Calculated properties

## FrLuSe2, film with its surfaces parallel to the (11-20) planes, about 8 Å thick (on the ordered crystal's own axes), with Cs for the outermost Fr
DFT-HSE06 results
ionization potential: 4.73 eV

## Al5P2AsSb2 [#44], (1 0 0) face, 8.2 Å film
DFT-r2SCAN results
ionization potential: 5.53 eV

## Li2PbGeSe4 [I-42m], (100) surface, 6.8 Å film
WC results
ionization potential: 5.83 eV

## Sn3Se4 [#12], (1 1 0) face, 11.5 Å film
DFT-HSE06 results
ionization potential: 5.09 eV

## PbSnSSe [#8], (0 1 0) face, 12.6 Å film
DFT-r2SCAN results
ionization potential: 4.81 eV

## ZrP2O7 [#58], (0 0 1) face, 5.4 Å film
r2SCAN+rVV10 results
ionization potential: 8.88 eV

## Mg2Zn3STe4 [#160], (11-20) face, 6.4 Å film
DFT-r2SCAN results
ionization potential: 5.58 eV

## SrSnS2 [#31], (0 1 0) face, 11.8 Å film
WC results
ionization potential: 2.60 eV

## Y2OBr2 [#12], free-standing 2D crystal, 2 layers
r2SCAN+D3(BJ) results
ionization potential: 4.33 eV

## ScCuOS [R-3m], (11-20) surface, 3.6 Å film
DFT-PBEsol results
ionization potential: 4.96 eV

## Sb6STe8, free-standing 2D crystal
DFT-PBEsol results
remark: doubtful
ionization potential: 5.16 eV

## LiSnBr3 [#11], (0 1 0) face, 8.6 Å film
DFT-PBEsol results
ionization potential: 6.14 eV

## Cu2SiS3 [Cmc21], (100) surface, 10.8 Å film
DFT-r2SCAN results
ionization potential: 5.27 eV

## In4AlPAs4 [#119], (1 0 0) face, 6.3 Å film
DFT-HSE06 results
ionization potential: 5.40 eV

## Pb2Sn2S3Se [#99], (1 1 0) face, 11.7 Å film
DFT (LDA) results
ionization potential: 4.65 eV

## CaYO2Cl [#12], (0 1 0) face, 7.9 Å film
r2SCAN+D3(BJ)-ATM results
ionization potential: 5.39 eV